Simulation summary

trigonal Ba3SrPd2 intermetallic (P-3m1), wavelength: 633, thickness: 200 by PBEsol, from the optical spectrum -> intraband plasma frequency 1.92 eV
B2 RuGa (Pm-3m) by r²SCAN, from the optical spectrum -> intraband plasma frequency 7.60 eV
Pt2In3 (P-3m1) by r²SCAN, from the optical spectrum -> intraband plasma frequency 5.40 eV
rhombohedral AgSn6As2P (R-3m) by r²SCAN, from the optical spectrum -> intraband plasma frequency 6.18 eV
hexagonal Ca2Mg3Zn intermetallic (P63/mmc) by r²SCAN, from the optical spectrum -> intraband plasma frequency 4.06 eV
Cr2AlB2 MAB phase by r²SCAN, from the optical spectrum -> intraband plasma frequency 2.84 eV
tetragonal cesium palladium silicide CsPd2Si2 (I4/mmm) by r²SCAN, from the optical spectrum -> intraband plasma frequency 4.58 eV
CsCl-type LiHg (Pm-3m) by r²SCAN, from the optical spectrum -> intraband plasma frequency 8.39 eV